Computed values

When the initial uptake of HfCl4 after the inhibitor butanal (100 Pa; a layer with a one-molecule gap in each cell wherever it stays) on pair of bare Ru(0001) and, as its reference, amorphous SiO₂ with 4.1 OH/nm² (under 10 Pa of precursor) is calculated with transition-state theory on optB88-vdW//r2SCAN+rVV10 (no better than guessing on published processes) (remark: r2SCAN+rVV10 missed its lab check on sticking probabilities; first steps on ideal surfaces, not a film's selectivity; one patch of a glass that a learned potential made; the slab has a lower form; this approach missed its lab check on selectivity; uptake on Ru(0001) may be too high), the log10 of the relative uptake rate on Ru(0001) versus SiO₂ at 150 °C is 0.0, the log10 of the relative uptake rate on Ru(0001) versus SiO₂ at 250 °C is 0.0 and the log10 of the relative uptake rate on Ru(0001) versus SiO₂ at 350 °C is 0.1.